crystal & space group & system & theory & remark & surface energy γ [J m⁻²] \\
\hline
Mg2NiRhAs2 & Pmn21 & (120) surface, no spin & DFT-r2SCAN & - & 0.85 \\
Mg6Ti9N16 & P2 & (24-1) surface & DFT-r2SCAN & - & 1.12 \\
IrSiAs & Pmn21, #31 & (120) face & DFT-r2SCAN & - & 1.66 \\
ScMgPt2 intermetallic & Fm-3m, #225 & (110) face & DFT-r2SCAN & - & 1.30 \\
SrMgPI & P3m1, #156 & (0001) face & DFT-r2SCAN & - & 0.36 \\
titanium antimonide TiSb2 & I4/mcm, #140 & (112) face & r2SCAN+rVV10 & - & 1.07 \\
CoNi2 intermetallic & R-3m, #166 & (10-17) face & DFT-r2SCAN & - & 2.47 \\
palladium mercury antimonide Pd6Hg2Sb & Cmmm, #65 & (041) face & DFT-r2SCAN & - & 1.08 \\
Ni2GeSi & P21/m & (001) surface, no spin & DFT-r2SCAN & - & 1.43 \\
palladium aluminum oxide Pd2AlO6 & Pbcn, #60 & (100) face & DFT-r2SCAN & - & 1.43 \\
Rb2ZnO2 & Ibam & (100) surface & r2SCAN+rVV10 & - & 0.55 \\
lithium silver vanadium sulfide LiAg2VS4 & I-4, #82 & (100) face & r2SCAN+rVV10 & perhaps lowered by a distortion & 0.48 \\
BaAgAl3 intermetallic & I4mm, #107 & (112) face & DFT-r2SCAN & - & 0.78 \\
Ca7Ta16TeO48 & I4/mmm & (110) surface & DFT-r2SCAN & - & 0.98 \\
sodium zinc oxide Na2Zn3O4 & C2/c, #15 & (100) face & DFT-r2SCAN & - & 0.88 \\
scandium copper oxide Sc6Cu2O & P21/c, #14 & (110) face & r2SCAN+rVV10 & - & 1.83 \\
BSF & P3c1, #158 & (11-20) face & r2SCAN+rVV10 & perhaps lowered by a distortion & 0.74 \\
VNi2Be intermetallic & P63/mmc, #194 & (10-11) face, NSP calculation & DFT-PBEsol & - & 2.72 \\
thorium titanium nitride Th2TiN3 & Immm, #71 & (011) face & DFT-r2SCAN & - & 1.67 \\
LiVO3·H2O & P21/m, #11 & (10-1) face & r2SCAN+rVV10 & - & 0.52 \\
yttrium nickel phosphide YNi3P3 & I4/mmm, #139 & (001) face, NSP calculation & DFT-r2SCAN & - & 0.87 \\
Si15O8N14 & Pc, #7 & (210) face & DFT-r2SCAN & - & 2.08 \\
Sc2TiO5 & Cmcm & (011) surface & r2SCAN+rVV10 & - & 1.21 \\
Na2Ca6Mn8Si15H3O42(BO3) & P1, #1 & (110) face & r2SCAN+U & may be polar & 0.88 \\
Hg2Cd2TeSe3 & C2 & (201) surface & r2SCAN+rVV10 & - & 0.35 \\
Sr2InTaO6 & P21/c & (11-1) surface & DFT-r2SCAN & - & 1.28 \\
cobalt nickel silicide CoNiSi4 & P4/mmm, #123 & (101) face, NSP calculation & DFT-r2SCAN & - & 1.48 \\
Sr3As2O6 & R-3m, #166 & (10-11) face & DFT-r2SCAN & - & 0.29 \\
manganese rhodium germanide MnRhGe & Pnma, #62 & (100) face & DFT-r2SCAN & - & 1.45 \\
Ac2Ni2Ga & Immm & (310) surface, no spin & DFT-r2SCAN & - & 0.82 \\
Ta4Rh9Pt7 intermetallic & Pm, #6 & (12-1) face & DFT-r2SCAN & - & 2.33 \\
ordered PbZr0.4Ti0.6O3 & Pmm2, #25 & (021) face & DFT-r2SCAN & - & 1.00 \\